DFT results

r2SCAN+SOC gives ZnRh2Mo (Pmmm) a density of states within about 0.2 eV of the Fermi energy of 0.639 states/eV per atom and a Fermi-surface average of vF of 4.860 10⁵ m/s. r2SCAN+SOC gives AlV2C (R-3m) a density of states within about 0.2 eV of the Fermi energy of 0.856 states/eV per atom and a Fermi-surface average of vF of 2.485 10⁵ m/s. DFT (r2SCAN) gives Zn2CuPd (P4/mmm) a density of states within about 0.2 eV of the Fermi energy of 0.327 states/eV per atom and a Fermi-surface average of vF of 9.272 10⁵ m/s. BLYP+SOC predicts that SnHgPb2Te4 (P4mm) has a density of states within about 0.2 eV of the Fermi energy of 0.345 states/eV per atom. DFT (r2SCAN) gives V3C2N (Immm) ((001) biaxial strain, ε = +1.5%) a density of states within about 0.2 eV of the Fermi energy of 0.634 states/eV per atom, an elastic strain energy of 8.044 meV atom⁻¹ and an average in-plane stress (σxx + σyy)/2 (tensile > 0) of 9.640 GPa. DFT (PBEsol) gives NiAuY (Imma) (at the lattice parameters of YPtNi) a density of states within about 0.2 eV of the Fermi energy of 0.601 states/eV per atom, a direction-averaged ωp of 3.720 eV and a ⟨ρλ⟩ (orientational average) of 14.61 10⁻¹⁶ Ω m². DFT (r2SCAN) predicts that In3Ru2Sc3 (P-62m) has a density of states within about 0.2 eV of the Fermi energy of 0.648 states/eV per atom. DFT (r2SCAN) predicts that Pb4Te4SeS (P2/m) has a density of states within about 0.2 eV of the Fermi energy of 0.568 states/eV per atom. r2SCAN+SOC gives Ga3CuBa (I4mm) a density of states within about 0.2 eV of the Fermi energy of 0.390 states/eV per atom. DFT (r2SCAN) gives W4ZrSc (F-43m) ((111) biaxial strain, ε = -1.5%) a density of states within about 0.2 eV of the Fermi energy of 0.649 states/eV per atom, an elastic strain energy of 9.379 meV atom⁻¹ and an average in-plane stress (σxx + σyy)/2 (tensile > 0) of -5.592 GPa. DFT (r2SCAN) predicts that RhLa2 (R-3m) has a density of states within about 0.2 eV of the Fermi energy of 1.044 states/eV per atom, a Fermi-surface average of vF of 3.598 10⁵ m/s, a direction-averaged ωp of 3.903 eV, an ωp (basal plane) of 4.113 eV, a c-axis unscreened plasma energy of 3.445 eV and a ⟨ρλ⟩ (orientational average) of 13.68 10⁻¹⁶ Ω m². hybrid DFT (HSE06) predicts that In4NP3 (R3m) (+3% biaxial strain in the (0001) plane, other dimensions held) (remark: doubtful: the average over energy may be far from the value at the Fermi level itself, and can even change the other way) has a density of states within about 0.2 eV of the Fermi energy of 0.034 states/eV per atom. DFT (PBEsol) gives RuCoF6 (R-3) (under 3 GPa pressure) a density of states within about 0.2 eV of the Fermi energy of 0.787 states/eV per atom, a spin polarisation in the vicinity of the Fermi level of -99.53 % and a largest local spin magnetic moment μ_spin of 2.711 μ_B. r2SCAN+SOC predicts that Hf2V2C3N (Pmmm) has a density of states within about 0.2 eV of the Fermi energy of 0.377 states/eV per atom. SCAN predicts that InHf3N (Pmmm) has a density of states within about 0.2 eV of the Fermi energy of 0.595 states/eV per atom. hybrid DFT (HSE06) gives TiRuHfSi2 (I-4m2) a density of states within about 0.2 eV of the Fermi energy of 0.410 states/eV per atom, a GH of 64.89 GPa, an E_VRH of 174.3 GPa, a second-order elastic constant C11 of 249.6 GPa, a second-order elastic constant C12 of 145.1 GPa and a second-order elastic constant C13 of 140.1 GPa. sX-LDA gives RhB (P63/mmc) a density of states within about 0.2 eV of the Fermi energy of 0.103 states/eV per atom. hybrid DFT (HSE06) gives SnZnAuZr (Pmmm) a density of states within about 0.2 eV of the Fermi energy of 0.264 states/eV per atom and a Fermi-surface average of vF of 7.914 10⁵ m/s. HSEsol gives Y2SiSe (P4/mmm) a density of states within about 0.2 eV of the Fermi energy of 0.155 states/eV per atom, a Fermi-surface average of vF of 6.756 10⁵ m/s, a GH of 50.48 GPa, an E_VRH of 125.3 GPa, a second-order elastic constant C11 of 133.1 GPa and a second-order elastic constant C12 of 79.98 GPa. DFT (r2SCAN) predicts that ZrTaAs2 (P-6m2) has a density of states within about 0.2 eV of the Fermi energy of 0.490 states/eV per atom. DFT (r2SCAN) predicts that FePtP (P4/nmm) has a density of states within about 0.2 eV of the Fermi energy of 0.697 states/eV per atom. DFT (r2SCAN) predicts that NbW2 (Cmcm) (+2.4% biaxial strain in (100), no Poisson relaxation) has a density of states within about 0.2 eV of the Fermi energy of 0.451 states/eV per atom, an elastic strain energy of 35.32 meV atom⁻¹ and an average in-plane stress (σxx + σyy)/2 (tensile > 0) of 13.42 GPa. LDA (VWN) predicts that Rh5Nb (Cmmm) ((001) biaxial strain, ε = -2.4%) has a density of states within about 0.2 eV of the Fermi energy of 0.820 states/eV per atom. DFT (PBEsol) gives Ta3Ag (Cmmm) a density of states within about 0.2 eV of the Fermi energy of 0.787 states/eV per atom, a Fermi-surface average of vF of 4.043 10⁵ m/s, a direction-averaged ωp of 5.361 eV and a ⟨ρλ⟩ (orientational average) of 9.312 10⁻¹⁶ Ω m². AM05 predicts that InAu2SnSb2 (P-4m2) (remark: doubtful) has a density of states within about 0.2 eV of the Fermi energy of 0.525 states/eV per atom. r2SCAN+rVV10 predicts that OsTaP (P-62m) has a density of states within about 0.2 eV of the Fermi energy of 0.730 states/eV per atom. hybrid DFT (HSE06) gives GaAl2SrSi (I4mm) a density of states within about 0.2 eV of the Fermi energy of 0.425 states/eV per atom. hybrid DFT (HSE06) gives Cu3AsSe3S (R3m) (under 2 GPa pressure) a density of states within about 0.2 eV of the Fermi energy of 0.126 states/eV per atom. DFT (r2SCAN) predicts that Cu4AuHf (F-43m) ((001) biaxial strain, ε = +2%) has a density of states within about 0.2 eV of the Fermi energy of 0.498 states/eV per atom, an elastic strain energy of 9.009 meV atom⁻¹ and an average in-plane stress (σxx + σyy)/2 (tensile > 0) of 5.072 GPa. r2SCAN+rVV10 predicts that GaNiLa (C2/m) has a density of states within about 0.2 eV of the Fermi energy of 0.657 states/eV per atom. DFT (PBEsol) gives Bi2TmO4Br (P4/mmm) ((001) biaxial strain, ε = -1.5%) a density of states within about 0.2 eV of the Fermi energy of 0.765 states/eV per atom, a spin polarisation in the vicinity of the Fermi level of -100 %, a largest local spin magnetic moment μ_spin of 1.797 μ_B, an elastic strain energy of 5.762 meV atom⁻¹ and an average in-plane stress (σxx + σyy)/2 (tensile > 0) of -3.630 GPa. hybrid DFT (HSE06) gives full-Heusler SnPd2Lu (strained +2.25% in shear between [001] and [110]) a density of states within about 0.2 eV of the Fermi energy of 0.341 states/eV per atom, a Fermi-surface average of vF of 7.303 10⁵ m/s, an elastic strain energy of 0.818 meV atom⁻¹ and a shear stress σs of 0.826 GPa.